Calculated properties

compound  system  theory  quadrupole coupling eQVzz/h of ⁶⁹Ga [MHz]  net spin on the atom (in its Voronoi cell) [electrons]
α-GaN  Fe-for-Ga substitution (Fe_Ga), charge -1, spin 2, about Cs symmetry, nucleus: Ga with 4 N at 1.90 to 1.96 Å, 3.19 Å from the atom with the most spin, mean of 2 alike  DD-PBE0 on HSE06 geometries  -13.4  0.006